First-principles data

crystal & symmetry & case & theory & remark & WF [eV] \\
\hline
RuAl2 & Fddd & (010) surface, 12.0 Å film & DFT-LDA & - & 4.97 \\
(11-20) FeNi6 surface & #148 & 9.8 Å slab & r²SCAN & - & 4.54 \\
Hf2ZnSi & P21/m & (110) surface, 8.9 Å film & r2SCAN+SOC & - & 4.02 \\
(11-20) Sc2AuGa3 surface & #156 & 8.6 Å slab & HSE & - & 4.30 \\
(101) Ru2CoCuAl2 surface & #123 & 8.3 Å slab & HISS & - & 4.20 \\
(001) FePt2Ni6 surface & #12 & 21.6 Å slab & r²SCAN & - & 4.87 \\
(100) Au2Ag3Zn6 surface & #12 & 18.7 Å slab & HSE & - & 4.31 \\
Ti7Ni3 & P63mc & (10-10) surface, 13.5 Å film & GGA-PBEsol & - & 3.47 \\
Fe5Zn & Cmmm & (010) surface, 11.8 Å film & GGA-PBEsol & - & 4.97 \\
(10-10) Y3MnAl3Ge2 surface & #189 & 6.0 Å slab & MS0 & not the ground state & 3.11 \\
SrMgNiGa & R3m & (11-20) surface, 8.5 Å film & HSE & - & 3.21 \\
(001) NiAu2Zn2 surface & #12 & 10.6 Å slab & vdW-DF2 & - & 4.77 \\